Calculations on the gas-phase dissociation GeMe(NMe2) → Ge(NMe2) + CH3 with PBE0-D3(BJ)//ωB97X-D3(BJ) (remark: not checked against measurements) yield a BDE at 0 K of 2.64 eV.

Calculations on a Hf atom (in Cl3Hf; bonded to 3 Cl, and to 2 O of the surface) of the adsorbed product of the step HfCl4 → HfCl3* + Cl* on bare wurtzite ZnO(10-10) (coverage 0.75 per nm²) with r²SCAN ΔSCF on r²SCAN+rVV10 geometries (remark: its lab check passed, but had no case like this; its calibration, in a metal, may not carry over; the product may have lower forms; less sure, as electrons probably drifted into a level that the hole pulls down; less sure for a transition metal in a compound) yield an E<sub>B</sub>(Hf 4f7/2) (adsorbate-free surface E<sub>vac</sub> = 0, calibrated to one experimental line) of 22.64 eV.

Calculations on the reaction [C6H6N]* + HfCl4 → Cl* + [C6H6N]HfCl3 at a full inhibitor layer of aniline (bound by aniline + OH* → C6H6N* + H2O; 4.2 per nm²), less one molecule per cell, on amorphous HfO2 with 6.7 OH per nm² (1.19 nm² cell) with ωB97M-V//r²SCAN+rVV10 (remark: not checked against measurements; one patch of a glass that a learned potential made) yield a reaction energy from the separated reactants to the separated products of 0.17 eV.

Calculations on MeNH2 adsorbed on bare Si(100), with buckled dimers (p(2×2)) (molecularly adsorbed at 0.85 per nm²) with RPA@PBEsol//r²SCAN+rVV10 (remark: the same calculation in CCSD(T)-corrected RPA+rSE missed its lab check) yield an adsorption energy E<sub>ads</sub> (negative = exothermic) of -1.74 eV.

Calculations on the reaction Al-O + H2O → Al-OH + H-O of one molecule with one Al-O bond in amorphous HfAl<sub>2</sub>O<sub>5</sub> network (scission of one typical 1.77 Å bond, first shell of attacked Al: 4 O, of departing O: 2 Al + 1 Hf, O-centered angles involving this bond 113° and 142°) with r²SCAN+rVV10 (remark: this method missed its lab check on reaction energies; a learned potential made the glass; other bonds change too; the search is unsure in glasses with a metal; the attacked bond doesn't fully break) yield a reaction free energy (25 °C, 1 bar of each gas) of 0.99 eV, a reaction free energy (400 °C, 1 bar of each gas) of 1.64 eV and a reaction free energy (900 °C, 1 bar of each gas) of 2.48 eV.

With rev-vdW-DF2//r²SCAN+rVV10, we obtain for the reaction H2O(g) → O(surface) + H2(g) on clean NiAl(110) surface after uptake of 8.7 O atoms/nm² (0.92 nm^2 surface supercell) (remark: r2SCAN+rVV10 missed its lab check; a rebuilt layer, which a real surface needn't reach; r2SCAN+rVV10's magnetism here may be an artefact) an integral reaction energy at this coverage, averaged from zero coverage of -1.29 eV.

With PBEsol + Landauer transport, we obtain for the asymmetric 50° (-3 0 1)/(-5 -1 8) GB in C11b-WSi<sub>2</sub> (remark: the same calculation in r2SCAN missed its lab check on pure metals' clean boundaries; a lower structure may exist; sensitive to the cell, as the crystal has few channels) an areal resistance of 44.7 fΩ m², an average probability that an electron coming from the (-3 0 1) grain is reflected of 86.1 %, an average probability that an electron coming from the (-5 -1 8) grain is reflected of 88.1 % and a conductance per area from the Landauer formula of 0.01948 ×10¹⁵ S/m².

Calculations on the gas-phase oxidative addition Ru(chd)(CO)2 + H2 → RuH2(chd)(CO)2 (chd: 1,3-cyclohexadiene) with PBE0-D3(BJ)//ωB97X-D3(BJ) (remark: the same calculation in ωB97M-V missed its lab check on activation energies; a lower saddle may exist) yield a H(TS) − ΣH(isolated starting reactants) at 298 K for step 2 of 2 on the singlet path of -47.0 kJ/mol.

Calculations on the gas-phase dissociation BHMe → BMe + H with r²SCAN-D4//ωB97X-D3(BJ) (remark: not checked against measurements) yield a BDE at 0 K of 3.48 eV.

With DFT (r2SCAN), we obtain for a Mg atom occupying a Cu lattice site in cuprite cuprous oxide (lowest-energy configuration for each charge state) (remark: not checked against measurements) a (+/0) defect level above the top of the valence band of 0.59 eV, a pressure derivative of the (+1/0) level position above the valence-band maximum of 10 meV/GPa and a d[E<sub>C</sub> − ε(+1/0)]/dP of 8 meV/GPa.

With DFT (LDA), we obtain for an antiparallel bilayer of PtSe2 sliding from AbC AcB to AbC BaC stacking (under a vertical pressure of 4 GPa, sites lettered from the bottom, anions in capitals) (remark: not checked against measurements) an in-plane lattice parameter a constrained to the monolayer value of 3.679 Å, a change in the electrostatic potential step (top vacuum minus bottom vacuum) of -277.4 mV, a 2D ferroelectric polarization (half the magnitude of the out-of-plane dipole change per area on switching) of 1.228 pC/m, an E<sub>barrier</sub> for interlayer sliding of 73.03 meV per unit cell, an area-normalised energy barrier to interlayer sliding of 6.232 meV/Å^2 and an ideal interlayer shear strength of 1456 MPa.

Calculations on the band of the N-H stretch of hydrogen-bonded NH bonded to two Si (the higher in wavenumber of 2 such; one mode per cell) at the reacting site after the step N-H* + SiMe3Cl → N-SiMe2Cl* + CH4 on β-Si<sub>3</sub>N<sub>4</sub>(0001) with 6.0 NH<sub>2</sub>/nm² and 6.0 NH/nm² (supercell cross-section 1.5 nm²) with rev-vdW-DF2 (remark: not checked against measurements; the product may have lower forms) yield an infrared intensity I<sub>⊥</sub> (per cell, field perpendicular to the surface plane) of 22 km/mol.

With r²SCAN with HSE06 band edges, we obtain for a Ga atom occupying an In lattice site in c-indium oxide (at the 8a Wyckoff position with 6 O nearest neighbours, average distance 2.18 Å) (remark: a further charge may be stable) an only thermodynamically stable charge state of 0.00 e.

With a mean-field microkinetic model on RPBE//rev-vdW-DF2 (worse than guessing on published processes), we obtain for thermal atomic layer deposition of Al<sub>3</sub>Sc on the Al/Sc-terminated Al<sub>3</sub>Sc(111) surface using scandium acetylacetonate (Sc(acac)3) followed by Al(CH<sub>3</sub>)<sub>2</sub>Cl and then H<sub>2</sub> (doses: 10 Pa for 2 s then 100 Pa for 10 s then 100 Pa for 10 s, with 5 s purges, acac: acetylacetonate) (remark: this model missed its lab check; the model has no sink for the precursor's carbon, so any that stays limits growth; saturation is unsure, as dense layers rebuild the surface; etching; that may be false, as this functional puts deposition too far uphill; the amount may depend on the film's assumed reach; etching may be this functional's error) a net areal density of Al atoms added per cycle at 300 °C of -11 atoms/nm², a net areal density of Sc atoms added per cycle at 300 °C of -3.8 atoms/nm², a net areal density of Al atoms added per cycle at 400 °C of -11 atoms/nm² and a net areal density of Sc atoms added per cycle at 400 °C of -3.8 atoms/nm².

With DFT (r2SCAN), we obtain for decohesion between adjacent (110) planes in titanium dioxide (space group P4<sub>2</sub>/mnm) (rutile structure, cleaved between atomic layers 0.71 Å apart, both surfaces O-terminated) a cohesive stress at a rigid separation of 0.15 Å of 18.1 GPa, a cohesive stress at a rigid separation of 0.3 Å of 24.9 GPa, a cohesive stress at a rigid separation of 0.45 Å of 26.0 GPa, a cohesive stress at a rigid separation of 0.6 Å of 24.4 GPa, a cohesive stress at a rigid separation of 0.8 Å of 20.5 GPa and a cohesive stress at a rigid separation of 1.05 Å of 15.4 GPa.

Calculations on the reaction MoOCl4 → MoOCl3* + Cl* on NiSi(010) without adsorbates, in the Pnma convention that takes b as the shortest axis (lateral cell area 1.13 nm², under 10 Pa of gas) with transition-state theory on r²SCAN+rVV10 (remark: this method missed its lab check on sticking probabilities; a structure isn't fully relaxed; the path was followed in a higher electronic state; the product can fall back, so it assumes a further step that takes 1 s; the slab has a lower form) yield a log10 of the net rate per site in s⁻¹ at 150 °C, ignoring competing reactions of 2.9, a log10 of the net rate per site in s⁻¹ at 250 °C, ignoring competing reactions of 2.4, a log10 of the net rate per site in s⁻¹ at 350 °C, ignoring competing reactions of 2.0 and a log10 of the net rate per site in s⁻¹ at 450 °C, ignoring competing reactions of 1.8.

With optB86b-vdW, we obtain for 1L MoSSe (S-Mo-Se, S side down) on 1L MoSe<sub>2</sub> in the AbA BcB configuration (stacking listed bottom to top, anions in uppercase, layers strained to a common in-plane lattice constant) (remark: not checked against measurements; sensitive to the choice of valence shells) an interlayer gap Δz between the interfacial atomic planes of 3.053 Å.

With HSE06//r²SCAN+rVV10, we obtain for the removal of one surface atom as AlBr3(g) on bromine-modified α-Al<sub>2</sub>O<sub>3</sub>(0001) (2.9 O/nm² of the bare surface replaced, each by 2 Br) (1.37 nm^2 surface supercell) (remark: not checked against measurements; a rebuilt layer, which a real surface needn't reach; an upper bound) a ΔE<sub>removal</sub> at the most favorable site found, with any ligands drawn from the surface of 4.81 eV.

Calculations on the aqueous cleavage of the Si-O bond of Si(C3H7)(OH)2-OSiH3 (a cluster model of a low-k film or a silane's monolayer) by water (helped by H3PO4) (3 further explicit waters, etchant at 1 mol/L, an alternative to the lowest path found, direct path with no adduct) with ωB97M-V/SMD//B3LYP-D4 (remark: this method missed its lab check) yield a largest free energy barrier at 25 °C measured from the reactants or any preceding minimum of 100.8 kJ/mol.

With r²SCAN+rVV10, we obtain for an F atom (in BF2; bonded to B; one of 2 alike) of reacted BF3 (split into BF2 (on Co) and F (on Si)) on (111)-oriented CoSi<sub>2</sub> with a bare surface ending in the atomic planes Si, Co, Si (adsorbed at a surface density of 0.91 × 10¹⁴ per cm²) (remark: other products may be lower) a d(F–B) of 1.34 Å and a vertical distance above the highest heavy atom of the adsorbate-free surface of 2.3 Å.

With ωB97M-V/C-PCM//B3LYP-D4, we obtain for the HF-aided breaking of the Si-Si bond by H2O under aqueous conditions in silicon modeled as the cluster Si(OH)<sub>3</sub>-SiH<sub>3</sub> (3 extra explicit H2O, [etchant] = 1 M, associative pathway) (remark: this method missed its lab check) a largest free energy barrier at 25 °C measured from the reactants or any preceding minimum of 112.4 kJ/mol and a log₁₀(k<sub>TST</sub>/s⁻¹) per bond (25 °C, [etchant] = 1 M) of -6.9.

Calculations on the aqueous cleavage of the Si-F bond of Si(OSiH3)(OH)2-F (a cluster model of fluorinated SiO2) by acid hydrolysis with H3O⁺ (3 extra explicit H2O, [etchant] = 1 M, associative alternative to the lowest pathway found) with ωB97M-V/C-PCM//B3LYP-D4 (remark: this method missed its lab check; probably too high, as the hydronium must stay beside the bond) yield a largest free energy barrier at 25 °C measured from the reactants or any preceding minimum of 113.7 kJ/mol.

With one-shot HSE06 on r²SCAN+rVV10 orbitals and geometries, we obtain for a free-standing (001) film of 6 cation layers cut from polar orthorhombic (Pca21) HfO2 (polar axis c, 1×2 cell, with 2 × (OH⁻ added on the positive face and H⁺ added on the negative face), doped with 1 Ta for Hf and 1 N for O per 52 Å² cell, dopants in the outermost cation layer at the polarization's positive face) (remark: not checked against measurements; includes a lasting rearrangement of the host) a solution energy (taking up monoclinic TaON and giving off monoclinic HfO2) of -0.689 eV per Ta.

With harmonic transition-state theory on r²SCAN+rVV10//rev-vdW-DF2, we obtain for SiClI* decomposition to SiCl* + I* on the Si termination of C49-TiSi<sub>2</sub>(021) in the a < c < b cell setting (remark: the same calculation in rev-vdW-DF2 missed its lab check on barriers; the saddle is mainly another motion than the bond's breaking) a log10 of the forward rate coefficient in s⁻¹ at 200 °C of 9.8, a log10 of the forward rate coefficient in s⁻¹ at 300 °C of 10.3, a log10 of the forward rate coefficient in s⁻¹ at 400 °C of 10.7 and a log₁₀(k_−1/s⁻¹), reverse step, per site with θ = 1 for each reacting adsorbate, T = 300 °C of 2.4.

With a collision-limit estimate on r²SCAN-D4//PBE0-D3(BJ) with Lindemann falloff, we obtain for the gas-phase reaction CH3CH(CH3)NCHCH3 → CH3CHCH3 + CH3CHN (remark: not checked against measurements) a lg(k<sub>upper</sub> / s⁻¹) at 300 °C, 100 Pa of N<sub>2</sub> of -4.8.

Calculations on the gas-phase dissociation ScHEt2 → ScEt2 + H with B2GP-PLYP-D3(BJ)//ωB97X-D3(BJ) (remark: not checked against measurements) yield a BDE at 0 K of 3.19 eV.

With rev-vdW-DF2, we obtain for one silver atom incorporated in delta-phase Ni<sub>2</sub>Si at the nickel lattice site 0.7 Å below the (100) surface terminated by nickel (axis convention b < a < c, Ag relaxes away from the substitutional site) a signed vertical distance of Ag above the clean slab's top atoms of 0.22 Å, a distance of Ag from the ideal lattice position of 0.91 Å, an Ag–Si nearest-neighbour distance of 2.45 Å, an Ag–Ni nearest-neighbour distance of 2.67 Å, a Bader net atomic charge Q(Ag) of -0.16 e and a largest host-lattice atomic displacement u<sub>max</sub> of 0.18 Å.

With HSE06 on r²SCAN geometries, we obtain for an O atom (bonded to 2 In and 1 Ga; 3.74 Å from the defect) at an O vacancy (charge 0; the missing O was bonded to 1 Ga and 3 Zn; nearest metals Ga at 1.5 Å, Zn at 1.5 Å, Zn at 2.6 Å, Zn at 2.7 Å and Ga at 3.6 Å) in amorphous form of InGaZnO<sub>4</sub> (remark: such values missed their lab check; a learned potential made the glass) a C_Q(¹⁷O) of 5.46 MHz.

With harmonic transition-state theory on rev-vdW-DF2, we obtain for the reaction CH3C* → CH3* + C* on Al/Rh-terminated RhAl(110) (remark: this method missed its lab check on barriers) a log10 of the forward rate coefficient in s⁻¹ at 200 °C of -8.3, a log10 of the forward rate coefficient in s⁻¹ at 300 °C of -4.7, a log10 of the forward rate coefficient in s⁻¹ at 400 °C of -2.2 and a log₁₀(k_−1/s⁻¹), reverse step, per site with θ = 1 for each reacting adsorbate, T = 300 °C of 5.9.

Calculations on the cleavage of the Si–O bond by H<sub>3</sub>PO<sub>4</sub> in water for the SiF<sub>3</sub>-OGe(OH)<sub>3</sub> cluster model of oxidized SiGe (3 extra explicit H2O, [etchant] = 1 M, associative pathway) with r²SCAN-D4/SMD//B3LYP-D4 (remark: this method missed its lab check; the change with temperature is unreliable) yield a log₁₀(k<sub>TST</sub>/s⁻¹) per bond (80 °C, [etchant] = 1 M) of 6.8 and a log₁₀(k<sub>TST</sub>/s⁻¹) per bond (160 °C, [etchant] = 1 M) of 5.6.

Calculations on an O atom (bonded to 3 In at 2.05 to 2.14 Å) in amorphous InGaZnO_x (In/Ga/Zn molar ratio 3/1/1) (melt-quench model no. 3, without defects) with r²SCAN with semicore states (remark: such values missed their lab check; a learned potential made the glass) yield a C_Q(¹⁷O) of 4.77 MHz.

Calculations on the gas-phase reaction V(NiPr2)4 → VH(NiPr2)3 + iPrN=CMe2 with r²SCAN-D4//PBE0-D3(BJ) (remark: not checked against measurements) yield an enthalpy change of the reaction at 298 K of 95.6 kJ/mol.